According to r2SCAN-D4/SMD//B3LYP-D4 with no outer waters and a literature proton hydration energy, the reaction [Y(C2HO4)(H2O)6]²⁺ + H2O = [Y(C2O4)(H2O)7]⁺ + H⁺ in water (ligand, in any protonation state: oxalate) (remark: the same calculation in ωB97M-V/SMD missed its lab check; the method's mean absolute error on like measurements is 4.0 log units) has an acid dissociation constant (pKa) at 25 °C of 1.2.
At the LC-ωPBE-D3(BJ)/SMD//B3LYP-D4 with no outer waters and a literature proton hydration energy level, the aqueous equilibrium [Sr(C6H5O2)(H2O)7]⁺ ⇌ [Sr(C6H4O2)(H2O)6] + H2O + H⁺ (ligand, in any protonation state: catecholate) (remark: the same calculation in ωB97M-V/SMD missed its lab check; the method's mean absolute error on like measurements is 4.1 log units) shows an acid dissociation constant (pKa) at 25 °C of 12.7.
At the ωB97M-V/SMD//B3LYP-D4 with no outer waters and a literature proton hydration energy level, the acid-base equilibrium Bi(C2H6O7P2)(H2O)6⁺ = Bi(C2H5O7P2)(H2O)4⁰ + 2 H2O + H⁺ in aqueous medium (ligand, in any protonation state: 1-hydroxyethane-1,1-diphosphonate) (remark: this method missed its lab check; the method's mean absolute error on like measurements is 4.1 log units) shows an acid dissociation constant (pKa) at 25 °C of -2.1 and a ΔrG° at 25 °C of -11.8 kJ mol⁻¹.
According to PBE0-D3(BJ)/SMD//B3LYP-D4 with no outer waters and a literature proton hydration energy, [MoOF(OH)3(H2O)]⁻ = [MoOF(OH)4]²⁻ + H⁺ (aqueous) (remark: the same calculation in ωB97M-V/SMD missed its lab check; the method's mean absolute error on like measurements is 4.1 log units) has an acid dissociation constant (pKa) at 25 °C of 17.7.
According to ωB97M-V/SMD//B3LYP-D4 with 12 explicit outer waters, the formation of neutral [Cd(SO4)(H2O)5] and H⁺ from the [Cd(HSO4)(H2O)5]⁺ cation in water (ligand, in any protonation state: sulfate) (remark: this method missed its lab check; the method's mean absolute error on like measurements is 1.6 log units) has an acid dissociation constant (pKa) at 25 °C of -1.6 and a ΔrG° at 25 °C of -8.9 kJ mol⁻¹.
At the PBE0-D3(BJ)/SMD//B3LYP-D4 with 12 explicit outer waters level, the aqueous equilibrium [Pt(C3H4N2)(H2O)3]²⁺ ⇌ [Pt(C3H4N2)(OH)(H2O)2]⁺ + H⁺ (ligand, in any protonation state: pyrazole) (remark: the same calculation in ωB97M-V/SMD missed its lab check; the method's mean absolute error on like measurements is 2.2 log units) shows an acid dissociation constant (pKa) at 25 °C of 4.3.
At the LC-ωPBE-D3(BJ)/SMD//B3LYP-D4 with no outer waters and a literature proton hydration energy level, the reaction [Ga(C3H4N2)2(H2O)4]³⁺ ⇌ [Ga(C3H4N2)2(OH)(H2O)3]²⁺ + H⁺ in aqueous solution (ligand, in any protonation state: pyrazole) (remark: the same calculation in ωB97M-V/SMD missed its lab check; the method's mean absolute error on like measurements is 4.1 log units) shows an acid dissociation constant (pKa) at 25 °C of -0.5.
At the ωB97M-V/SMD//B3LYP-D4 with 12 explicit outer waters level, the aqueous equilibrium [Pb(C2H5O7P2)(H2O)3]⁻ ⇌ [Pb(C2H4O7P2)(H2O)]²⁻ + 2 H2O + H⁺ (ligand, in any protonation state: 1-hydroxyethane-1,1-diphosphonate) (remark: this method missed its lab check; the method's mean absolute error on like measurements is 1.6 log units) shows an acid dissociation constant (pKa) at 25 °C of 3.5 and a ΔrG° at 25 °C of 20.1 kJ mol⁻¹.
At the LC-ωPBE-D3(BJ)/SMD//B3LYP-D4 with no outer waters and a literature proton hydration energy level, [Ce(C2HO4)(H2O)7]²⁺(aq) ⇌ [Ce(C2O4)(H2O)7]⁺(aq) + H⁺(aq) (ligand, in any protonation state: oxalate) (remark: the same calculation in ωB97M-V/SMD missed its lab check; the method's mean absolute error on like measurements is 4.1 log units) shows an acid dissociation constant (pKa) at 25 °C of 0.4.
According to PBE0-D3(BJ)/SMD//B3LYP-D4 with 12 explicit outer waters, the dissociation of [Sc(C2H7O7P2)(H2O)6]²⁺ into [Sc(C2H6O7P2)(H2O)5]⁺, H2O and H⁺ in water (ligand, in any protonation state: 1-hydroxyethane-1,1-diphosphonate) (remark: the same calculation in ωB97M-V/SMD missed its lab check; the method's mean absolute error on like measurements is 2.2 log units) has an acid dissociation constant (pKa) at 25 °C of -3.5.
At the LC-ωPBE-D3(BJ)/SMD//B3LYP-D4 with no outer waters and a literature proton hydration energy level, [Te(C3H2O4)(OH)5]⁻ = [TeO(C3H2O4)(OH)4]²⁻ + H⁺ (aqueous) (ligand, in any protonation state: malonate) (remark: the same calculation in ωB97M-V/SMD missed its lab check; the method's mean absolute error on like measurements is 4.1 log units) shows an acid dissociation constant (pKa) at 25 °C of 10.0.
According to DLPNO-CCSD(T)/CBS//B3LYP-D4 plus ωB97M-V/SMD solvation with no outer waters and a literature proton hydration energy, the aqueous equilibrium [WO2(C2H4NO2)(C2H5NO2)(OH)] ⇌ [WO3(C2H4NO2)(C2H5NO2)]⁻ + H⁺ (ligand, in any protonation state: glycinate) (remark: the same calculation in ωB97M-V/SMD missed its lab check; the method's mean absolute error on like measurements is 4.4 log units) has an acid dissociation constant (pKa) at 25 °C of 7.1.